Calculated properties

| formula | case | theory | mean internuclear distance r of the bonds taking part in the stretch [Å] | Cartesian interatomic force constant along the bond [eV/Å²] |
|---|---|---|---|---|
| hydroxylated monoclinic HfO2(-111), with 2.3 terminal OH and 2.3 bridging OH per nm² | band of the O-H stretch of OH bonded to Hf (one mode per cell) at the reacting site before the step O-H* + SiMe3(NMe2) → O-SiMe3* + HNMe2, 1.3 nm² cell | r2SCAN+rVV10 | 0.961 | 49.7 |